DFT results

Within HSE06, the monoclinic Ba₂Cu₄Zn₅(100) surface (C2/m, monoclinic) (10.2 Å film) is found to have a calculated Eg of 0.00 eV.
The (100) surface of W2RuSe4 (P-1) (13.1 Å film) was studied in HSE06, where its calculated Eg equals 1.18 eV.
Within HSE12, tetragonal Y₃CuZn₂ (P4/mmm, tetragonal) is found to have a calculated Eg of 0.00 eV.
cubic TaAg (Pm3̄m, cubic) was studied in WC, where its calculated Eg equals 0.00 eV.